RPBE run on oxygen vacancy near the interface of germanium (001) with GeO₂, 0.6 Å into the amorphous GeO2 from interface 1, total charge 0, reaction: among the atoms of Ge-Ge + NH3, a step that breaks N-H and forms Ge-H (remark: one path at one site in one model; an end point may not be fully relaxed; not checked against measurements) finished: final-state energy relative to the isolated neutral site and gas-phase NH₃ = 0.45 eV